Calculated properties

cubic ZnS(110) covered by BaSiO3(001) was studied in r²SCAN+rVV10, where its ideal work of separation equals 0.873 J m-2, its shortest nearest-neighbor distance across the interface equals 2.01 Å and its interface dipole equals -2.33 eV.
ThSe2(101) covered by Lu2SiO5(20-1) was studied in r²SCAN+rVV10, where its ideal work of separation equals 0.806 J m-2, its shortest nearest-neighbor distance across the interface equals 2.19 Å and its interface dipole equals -0.932 eV.
Within r²SCAN+rVV10, AlSb(111)B covered by NiTiO3(0001) is found to have an ideal work of separation of 1.67 J m-2, a shortest nearest-neighbor distance across the interface of 1.80 Å and an interface dipole of -0.914 eV.
Within r²SCAN+rVV10, Cr(110) covered by Fe(110) is found to have an ideal work of separation of 5.21 J m-2, a shortest nearest-neighbor distance across the interface of 2.51 Å and a CPD of -0.0906 eV.
AgGaTe2(101) covered by YNiBi(110) was studied in r²SCAN+rVV10, where its ideal work of separation equals 1.28 J m-2, its shortest nearest-neighbor distance across the interface equals 2.57 Å and its interface dipole equals -0.727 eV.
RuP2(101) covered by InN(11-20) was studied in r²SCAN+rVV10, where its ideal work of separation equals 2.65 J m-2, its shortest nearest-neighbor distance across the interface equals 1.74 Å and its interface dipole equals -0.737 eV.
Within r²SCAN+rVV10, tetragonal BaTiO3(110) covered by La2TiO5(001) is found to have an ideal work of separation of 1.63 J m-2, a shortest nearest-neighbor distance across the interface of 1.91 Å and an interface dipole of -1.37 eV.
ZnGa2Se4(100) covered by VIr3(100) was studied in r²SCAN+rVV10 (remark: this method failed a lab check: work of separation), where its ideal work of separation equals 2.56 J m-2.